First-principles data

* hafnium-doped wurtzite Al$_{0.67}$Sc$_{0.33}$N (12.5% of the cation sites) with 4.17% compensating cation vacancies, zero stress, one Al$_{24}$Sc$_{16}$Hf$_{6}$N$_{48}$ special quasirandom structure (SQS): HSE06 (remark: this method missed its lab check) calculated energy gap (counting any defect levels) 3.43 eV
* gas-phase ion-pair formation e⁻ + NiCp → Ni⁺ + Cp⁻ + e⁻: B2GP-PLYP-D3(BJ)//ωB97X-D3(BJ) (remark: not checked against measurements) thermochemical threshold at 0 K 8.70 eV
* gaseous Ge(OMe)3⁺, singlet, cation of: trimethoxogermanium: ωB97X-D3(BJ) Ge–O interatomic distance (central atom to ligand) 1.691 Å, bond angle ∠(O–Ge–O) 120 degrees
* clean (111) facet of Cu, reaction RuO4 → RuO3* + O* at a full inhibitor layer of 2,2,6,6-tetramethyl-3,5-heptanedione (enol) (bound by Hthd → C11H19O2* + ½ H2; 1.3 per nm²), simulation cell cross-section 1.48 nm²: optB88-vdW//r2SCAN+rVV10 (remark: not checked against measurements; the inhibitors move aside, over an unknown barrier) reaction energy from the separated reactants to the adsorbed products -2.62 eV
* amorphous SiO$_{2}$ with an areal OH density of 4.1 groups/nm², reaction O-H* + SiH2(NEt2)2 → O-SiH2(NEt2)* + HNEt2 (first ligand exchange), periodic surface cell, 1.45 nm²: RPBE//r2SCAN+rVV10 (remark: r2SCAN+rVV10 missed its lab check on barriers; a higher saddle may lie on the way; one patch of a glass that a learned potential made) barrier height referenced to the adsorbed state 0.30 eV, transition-state energy relative to the separated reactants 0.51 eV, effective energy barrier including the desorption step (largest climb from any state to any later state) 0.51 eV
* ScAl [Pm-3m], Al vacancy: r2SCAN + dilute-defect thermodynamics (remark: this method missed its lab check on diffusion in compounds) apparent defect formation energy at 300 °C, stoichiometric composition 0.94 eV, apparent defect formation energy at 300 °C, 0.2 at.% excess Al 1.51 eV, apparent defect formation energy at 300 °C, 0.2 at.% excess Sc 0.53 eV
* theta-CuAl$_{2}$ [No. 140], Li substitutional on Cu: r2SCAN (remark: not checked against measurements) V$_{rel}$ 1.7 Å^3, dE_f/dε for biaxial strain in the (001) plane, tension positive -30 meV/%, ∂E$_{form}$/∂ε for [100] uniaxial loading with free lateral relaxation, tensile strain positive -9 meV/%
* the gas-phase reaction HfCp2Cl2 + H2O → HfCpCl2(OH) + CpH: transition-state theory on r2SCAN-D4//PBE0-D3(BJ) (remark: not checked against measurements; the barrier from the reactants' complex may be much higher) decadic logarithm of the rate per molecule (s⁻¹) at T = 200 °C with 100 Pa of the co-reactant -4.2, decadic logarithm of the rate per molecule (s⁻¹) at T = 300 °C with 100 Pa of the co-reactant -3.0, decadic logarithm of the rate per molecule (s⁻¹) at T = 400 °C with 100 Pa of the co-reactant -2.1
* amorphous HfO$_{2}$ surface with OH at an areal density of 6.7 nm⁻², surface O atom (bonded to 2 H and Hf; donating an H bond to O; 1.2 Å below the adsorbate-free surface's top heavy atom) beside reacted Si(nPr)Cl3 (split into C3H7Cl2Si (on O) and Cl (on Hf)), surface coverage 0.84 nm⁻²: r2SCAN on r2SCAN+rVV10 geometries (remark: one small patch, and a learned potential made the glass; other products may be lower) ground-state partial charge on O from Bader analysis -1.32 e, Bader charge of O with the core hole (hole charge included) -0.81 e
* gas-phase reaction MoOCl3 → MoOCl2 + Cl: CCSD(T)//PBE0-D3(BJ) enthalpy change for the reaction at 298 K 312.8 kJ mol⁻¹
* Ge dangling bond (backed by two Si and one Ge) with added H near the interface of SiO2 on relaxed Si0.5Ge0.5(001), depth in Si$_{0.5}$Ge$_{0.5}$ = 1.4 Å, relative to interface 1: HISS (remark: one site in one model; shallow levels aren't counted; a lower structure may be missing) stable charge state across the Si$_{0.5}$Ge$_{0.5}$ band gap 0.00 e
* gas-phase dissociative ionization e⁻ + GaH2(OiPr) → GaH(OiPr) + H⁺ + 2 e⁻: r2SCAN-D4//ωB97X-D3(BJ) (remark: not checked against measurements) thermochemical threshold at 0 K 16.84 eV
* SiH3 adsorbed on Si-terminated PtSi(011) (axes b < a < c): r2SCAN+rVV10//rev-vdW-DF2 (remark: the same calculation in rev-vdW-DF2 missed its lab check) formation energy referenced to gas-phase SiH$_{4}$ and H$_{2}$ -1.05 eV
* corundum (Al$_{2}$O$_{3}$), native Al interstitial, most favourable atomic arrangement for each defect charge: HSE06 (remark: not checked against measurements) change in charged-state formation energy at E$_{F}$ = VBM, q = +3, hydrostatic ΔV/V = -1.5% 319 meV, change in charged-state formation energy at E$_{F}$ = VBM, q = +3, hydrostatic ΔV/V = +1.5% -312 meV, formation enthalpy change of the defect in charge state +3 with -2% equibiaxial strain in the (001) plane, Fermi energy at the valence-band edge 428 meV, formation enthalpy change of the defect in charge state +3 with +2% equibiaxial strain in the (001) plane, Fermi energy at the valence-band edge 275 meV, strain-induced shift in formation energy for charge state q = +3 with E$_{F}$ at the valence band maximum, uniaxial stress along [100], ε = -1% 74 meV, strain-induced shift in formation energy for charge state q = +3 with E$_{F}$ at the valence band maximum, uniaxial stress along [100], ε = +1% 45 meV
* slab model of the monoclinic ZrO$_{2}$ (001) surface (P21/c, free-standing, 4 cation layers), in-plane lattice constants optimized, areas taken before relaxation, unpassivated: r2SCAN+rVV10 (remark: not checked against measurements; the film left that phase as it relaxed, and what it became depends on the search) lower principal in-plane strain from the bulk's lattice (positive if tensile) -8.23 %, higher principal in-plane strain from the bulk's lattice (positive if tensile) 6.33 %, energy gained by relaxing the in-plane lattice 235.2 meV per cation
* clean Cu(111) vs. amorphous HfO$_{2}$ with 6.7 OH/nm², initial uptake of tetrakis(tert-butoxo)hafnium after the inhibitor pyridine (100 Pa; a layer with a one-molecule gap in each cell wherever it stays), p$_{precursor}$ = 10 Pa: transition-state theory on rev-vdW-DF2//r2SCAN+rVV10 (no better than guessing on published processes) (remark: this method missed its lab check on sticking probabilities; first steps on ideal surfaces, not a film's selectivity; one patch of a glass that a learned potential made; this approach missed its lab check on selectivity; uptake on Cu(111) is rough) base-10 logarithm of the uptake rate on Cu(111) relative to HfO$_{2}$ at 150 °C -5.1
* dissociation of adsorbed SiH$_{2}$CH$_{3}$ into SiHCH$_{3}$* and H* on Si-terminated CoSi$_{2}$(111): harmonic transition-state theory on RPBE//rev-vdW-DF2 log10 of the rate constant of the forward reaction in s⁻¹ at 200 °C 11.2, log10 of the rate constant of the forward reaction in s⁻¹ at 300 °C 11.4, log10 of the rate constant of the forward reaction in s⁻¹ at 400 °C 11.5, log10(k$_{rev}$/s⁻¹) at 300 °C, per site at unit coverages 8.0
* low-density amorphous InGaZnO$_{4}$ (4.75 g/cm³), O atom (bonded to 1 In, 1 Ga and 1 Zn; 2.87 Å from the defect) at an O vacancy holding two H (charge 0; as two H on metals; the missing O was bonded to 2 In and 1 Ga; nearest metals Ga at 1.9 Å, In at 2.3 Å, In at 2.3 Å, In at 3.5 Å and Zn at 4.0 Å): r2SCAN (remark: not checked against measurements; a learned potential made the glass; with the core hole its sign may differ) initial-state oxygen 1s core-electron binding energy minus its mean value in the film without defects -0.62 eV, change in the atom's initial-state O 1s binding energy on introducing the defect -0.06 eV
* gas-phase dissociative ionization e⁻ + BCl2(StBu) → BCl(StBu)⁺ + Cl + 2 e⁻: B2GP-PLYP-D3(BJ)//ωB97X-D3(BJ) (remark: not checked against measurements) thermochemical threshold at 0 K 11.27 eV
* gas-phase electron–IrBr$_{2}$ collision process yielding the IrBr⁺ fragment ion, a neutral Br atom and 2 free electrons: r2SCAN-D4//ωB97X-D3(BJ) (remark: not checked against measurements) thermochemical threshold at 0 K 12.46 eV
* h-BN [No. 194], Y substitutional on B, chemical potentials referenced to the elemental phases: rev-vdW-DF2 with HSE06 band edges (remark: not converged with the cell's size; not checked against measurements) formation energy with the Fermi level at midgap 3.36 eV, stable charge state q at midgap E$_{F}$ 0.00 e
* cubic Li$_{2}$CdSn [No. 225], structure optimized with r2SCAN: PBEsol + Boltzmann transport with a constant mean free path (remark: the same calculation in r2SCAN missed its lab check; the lattice has imaginary phonons at 295 K in one or more functionals; the mean Hall coefficient's sign depends on the scattering that is assumed) ordinary low-field Hall coefficient R$_{H}$ at 295 K (negative for electrons) 0.977 ×10⁻¹⁰ m³/C
* reactant-side complex on the gas-phase pathway from MoCl$_{5}$ + Si(NH$_{2}$)$_{4}$ to Mo(NHSi(NH$_{2}$)$_{3}$)Cl$_{4}$ + HCl, doublet; second reactant: a molecular model of an amino group; surface modeled: silicon nitride: r2SCAN-D4//ωB97X-D3(BJ) (remark: not checked against measurements) enthalpy minus the summed enthalpies of the isolated reactants, all at 298 K -108.7 kJ mol⁻¹
* post-reaction complex for the gas-phase ligand metathesis SiF$_{4}$ + AlH$_{3}$ → SiHF$_{3}$ + AlH$_{2}$F, 2S+1 = 1: ωB97M-V//ωB97X-D3(BJ) (remark: not checked against measurements) enthalpy minus the summed enthalpies of the isolated reactants, all at 298 K -84.0 kJ mol⁻¹
* clean (0001) facet of Ru, reaction Ru(EtCp)2 → C14H17Ru* + H* (by C-H scission; Ru(EtCp)2 = bis(ethylcyclopentadienyl)ruthenium) at a full inhibitor layer of HCOOH (bound by HCOOH → CHO2* + ½ H2; 7.6 per nm²), less one molecule per cell,, simulation cell cross-section 1.57 nm²: rev-vdW-DF2//r2SCAN+rVV10 (remark: not checked against measurements; an unconfirmed saddle) transition-state energy relative to the separated reactants 0.85 eV, surface reaction barrier starting from the adsorbed state 1.59 eV, increase in TS energy caused by the inhibitor, relative to the uninhibited surface, each at its best site 2.69 eV
* reaction MoO2(acac)2* → MoO(acac)2* + O* on Mo(110) precovered with 9.1 H per nm², 1.75 nm² cell, acac: acetylacetonate: rev-vdW-DF2 (remark: this method missed its lab check on clean surfaces' barriers; the barrier may be too high, as the path starts above the reactants' lowest state; only an estimate, as no saddle converged; it binds differently on the clean surface) ΔΔE_TS (covered − clean, each vs. gas phase) 0.86 eV
* the reaction (MeCp)* → cyclo[C(CH2)CHCHCHCH]* + H* on Ir(211): rev-vdW-DF2 (remark: not checked against measurements) energy change of the surface reaction, each species adsorbed on its own -0.50 eV
* alpha-quartz GeO$_{2}$, H substitutional on O, dopant-favourable growth limit, (Δμ_H, Δμ_O) = (-0.71, -2.64) eV with respect to the elements: r2SCAN with HSE06 band edges (remark: not checked against measurements) defect formation energy of the +1 charge state for E$_{F}$ at the valence band edge -1.82 eV, defect formation energy of the 0 charge state for E$_{F}$ at the valence band edge 2.43 eV, defect formation energy of the -1 charge state for E$_{F}$ at the valence band edge 6.96 eV
* unsupported (101) slab of rutile TiO$_{2}$ (space group P42/mnm) containing 6 cation layers, cell: 2×1, cell area: 50 Å², HCl uptake: 2 per face per cell: r2SCAN+rVV10 (remark: not checked against measurements; these methods wrongly put other TiO2 phases below rutile) energy relative to bulk rutile (P42/mnm) and isolated HCl at 0 K 91.7 meV per cation
* Ga(NH$_{3}$)Cl$_{3}$ in solid form, molecular crystal, space group Pbca, 8 formula units per primitive cell, hypothetical packing copied from the Al analogue: rev-vdW-DF2 Ga-Cl bond length (avg.) 2.183 Å, Ga-N bond length (avg.) 1.990 Å, min. intermol. Cl-H dist. 2.43 Å, min. intermol. Cl-N dist. 3.34 Å, intermolecular d$_{min}$(Cl···Cl) 3.55 Å, min. intermol. Ga-Cl dist. 4.24 Å
* gas-phase dissociative ionization e⁻ + Cu(acac)(SMe2) → Cu(acac)⁺ + Me2S + 2 e⁻, acac: acetylacetonato: B2GP-PLYP-D3(BJ)//ωB97X-D3(BJ) (remark: not checked against measurements; the double hybrid and the other functionals disagree) thermochemical threshold at 0 K 9.79 eV
* H-transfer step from adsorbed CH$_{2}$NH to the Co(0001) surface, CH$_{2}$NH* → CHNH* + H*: optB88-vdW//rev-vdW-DF2 (remark: the same calculation in rev-vdW-DF2 missed its lab check) reaction barrier measured from the adsorbed reactant 0.26 eV, saddle-point energy with respect to the gaseous reactant -1.15 eV